* In$_{2}$Al$_{5}$Ga$_{3}$N$_{10}$ (space group Pm): AM05 (remark: doubtful: it includes the strain energy of another functional's geometry) mixing energy relative to InAl$_{4}$N$_{5}$ and InGa$_{4}$N$_{5}$ in the R$\bar{3}$m structure 16.18 meV atom⁻¹